In experiments on MgGa2O4 (inverse spinel, Fd-3m), the density is 5.33 g/cm³. We ran HSE06 on orthorhombic magnesium gallium oxide [Cmce] and found that its crystallographic density Dx is 4.955 g cm⁻³, its mean nearest-neighbour distance is 1.878 angstrom, its lattice parameter a is 5.645 angstrom, its lattice parameter b is 10.74 angstrom, its cell length c is 5.034 angstrom and its average nearest-neighbor distance at the 4-coordinate Ga site is 1.861 angstrom.

We ran vdW-DF-C09 on monoclinic Ti₄S₅Te₃ [Pm] (remark: doubtful: it includes the strain energy of another functional's geometry) and found that its heat of formation is -1.27 eV atom⁻¹.

When rhombohedral lithium nitrate [R3̄c] ([11̄00] axis strained by +1.5%, remaining dimensions unchanged) is calculated with PBEsol, the calculated direct gap Eg,dir is 3.383 eV.

When Mn4NiC2As [P-6m2] is calculated with PBEsol, the V/N is 10.4 A^3/atom.

We ran LAK on tetragonal La₃FeSn [P4mm] and found that its D(E) averaged from about 0.2 eV below to about 0.2 eV above EF is 0.449 states/eV per atom.

When C4H9NO2Se [P-1] is calculated with LDA, the harmonic mean of the directional hole effective masses is 2.529 m0.

We ran r²SCAN on V6PdSn [P3] and found that its V/N is 14.3 A^3/atom.

We ran HSE06 on LuMn4Cu3O12 [Im-3] (on the lattice of LuV4Cu3O12) (remark: doubtful) and found that its calculated energy gap is 0.00 eV.